At the r²SCAN level, an O vacancy with added 2 H near the interface of SiO2 on Si0.5Ge0.5(001) strained to Si (depth in Si0.5Ge0.5 = 0.3 Å, relative to interface 1) (remark: one site in one model; not checked against measurements) shows a binding energy (positive if bound) relative to 2 separate atoms of interstitial H 8.4 Å into the Si0.5Ge0.5 (Fermi level at the VBM of Si0.5Ge0.5) of 3.45 eV, a binding energy (positive if bound) relative to 2 separate atoms of interstitial H 8.4 Å into the Si0.5Ge0.5 (Fermi level at mid-gap of Si0.5Ge0.5) of 3.20 eV and a binding energy (positive if bound) relative to 2 separate atoms of interstitial H 8.4 Å into the Si0.5Ge0.5 (Fermi level at the CBM of Si0.5Ge0.5) of 2.78 eV.